Computed values

compound & space group & method & E_form [eV per atom] \\
\hline
Pb2Sn2CGe3 & Pmm2 & MACE-MPA-0 (machine-learned potential) & 0.44 \\